Simulation summary

Nb2AsP [Imm2], (100) surface, 6.7 Å film by GGA-PBEsol -> calculated bandgap energy 0.00 eV
NiAs-type IrSn, (11-20) facet, slab thickness = 8.1 Å by GGA-PBE -> calculated bandgap energy 0.00 eV